First-principles data

Na6Si2S7 (C2/c) by r2SCAN → formation enthalpy -1.25 eV/atom
Pd2PtCu (Cmmm) by r2SCAN → interband ε2 at 0.5 eV 109, interband ε2 at 0.75 eV 53, interband ε2 at 1 eV 35, interband ε2 at 1.25 eV 25, interband ε2 at 1.5 eV 21, interband ε2 at 2 eV 16
Sr2Cu4AuAs3 (P-4m2) by r2SCAN → N(EF) with SOC 0.26 per eV per atom
K2PuBr6 (C2/m) by r2SCAN+U → formation enthalpy -1.81 eV/atom
Ni15O28 (P-1) by r2SCAN+U → me* (5° from a*) 1.9 m0, electron effective mass at 26° from the b axis 2.2 m0, electron mass 26° off the ab-plane normal 3.9 m0
Y3RhAu (P21/c) by r2SCAN → DOS at the Fermi level 0.73 per eV per atom
Sr2P4O12·6H2O (P-1) by r2SCAN shifted to the HSE06 gap → long-wavelength refractive index 1.54, ε∞ 2.36, refractive index at 589 nm 1.55, birefringence Δn at long wavelengths 0.027, birefringence at a wavelength of 589 nm 0.028, Vd 85
V11Ru (Immm), 99Ru Mössbauer resonance by r2SCAN → δ(Ru) relative to metallic Ru 0.27 mm/s, Ru quadrupole coupling constant -0.06 mm/s, zz component of the Ru electric-field-gradient tensor in its principal axis system -0.81 ×10²¹ V/m², EFG asymmetry parameter η at the Ru site 0.67